Formula, Symmetry, Case, Method, Remark, Result
AsSeTi, "Immm, no. 71", "(011) face, top layer Se, then As", r²SCAN, -, Δz of surface Se (positive away from the slab center) 0.22 Å
As₈HfO₁₈, "C2/c, no. 15", interstitial hydrogen (Hᵢ), r²SCAN with HSE06 band edges, -, emission FWHM at 300 K for hole capture in charge state -1 0.70 eV
Mg₆O₈Ti, "Fm3̄m, no. 225", "oxygen vacancy (V_{O}), 24e (0.23, 0, 0)", r²SCAN with HSE06 band edges, further charges may be stable, "0–0 transition energy for hole capture starting from charge state +1 3.01 eV; Franck–Condon shift for hole capture at charge +1 1.21 eV; mean phonon energy of the q → q + 1 hole-capture transition with q = +1 64 meV; HR factor S, lower limit (h⁺ capture, charge state +1) 18.7; classical barrier for nonradiative hole capture in charge state +1 0.67 eV; emission maximum assuming radiative hole capture by a center of charge +1 1.80 eV"
F₆H₆O₂Zr, "C2/c, no. 15", "(001) face, top layer H, then F (out of HF), half a plane of O, H (out of HF) and H, from the bulk band edges", HSE, -, E_vac − E_CBM 2.12 eV
SrC2O2N2, R3c, "(11-20) surface, ending in O over O and Sr", r²SCAN, -, Δz of surface O (positive away from the slab center) -0.08 Å
Ag₂CaGeS₄, "I4̄2m, no. 121", "(100) face, top layer 2 S, then CaAg₂Ge, from the bulk band edges", r²SCAN, -, ionization potential (IP) 5.00 eV
FeOCl-type INTi, -, tellurium-for-iodine substitution (Te_{I}), HSE, further charges may be stable, charge-state transition level (+2/+3) referenced to the VBM 0.08 eV; charge-state transition level (+2/+3) under the CBM 0.47 eV; charge-state transition level (+1/+2) referenced to the VBM 0.18 eV; charge-state transition level (+1/+2) under the CBM 0.36 eV; charge-state transition level (-1/+1) referenced to the VBM 0.47 eV; charge-state transition level (-1/+1) under the CBM 0.07 eV
MgSe₂Zn, "R3m, no. 160", aluminum-for-zinc substitution (Al_{Zn}), r²SCAN+rVV10 with HSE06 band edges, -, charge-state transition level (0/+1) referenced to the VBM 2.73 eV; charge-state transition level (0/+1) under the CBM 0.04 eV
defect spinel O₈Ti₃Zn₂, -, "vanadium-for-zinc substitution, defect formation energy minimized over growth conditions", r²SCAN with HSE06 band edges, further charges may be stable, "E_f(q = +3, E_F = E_VBM) -8.51 eV; E_f(q = +2, E_F = E_VBM) -5.69 eV; E_f(q = +1, E_F = E_VBM) -2.86 eV"
BiIrSe, P213, "(210) surface, ending in half a plane of Ir over Bi2Se2", r²SCAN, -, Δz of surface Ir (positive away from the slab center) -1.45 Å
AgBS₂, "I4̄2d, no. 122", "(110) face, top layer S, then AgB", r²SCAN, -, surface energy σ 0.21 J/m²
Ag2Ga2TeS3, C2, "Ga vacancy, in the growth that favours it most", r²SCAN with HSE06 band edges, -, defect formation energy at mid-gap 2.28 eV